DFT results

Q: What does r2SCAN meta-GGA give for fluorine interstitial (F_i) in a-In-Ga-Zn-O with In:Ga:Zn = 2:2:1 (remark: a learned potential made the glass; not checked against measurements; a lower hop is often missed; one hop doesn't show how mobile it is)?
A: The site-to-site standard deviation of the lowest single-hop migration barrier of F in charge state -1 is 0.46 eV.

Q: What does DD-PBE0 give for oxygen interstitial (O_i) in a-In-Ga-Zn-O with In:Ga:Zn = 2:1:1 (remark: a learned potential made the glass; not checked against measurements; it may sooner change its charge at most sites; a lower hop is often missed)?
A: The standard deviation over sites of the lowest single-hop barrier (charge -2, the spare oxide ion moves on) is 0.30 eV and the standard deviation over sites of the lowest single-hop barrier (charge 0, the O-O bond passes to another pair of O) is 0.25 eV.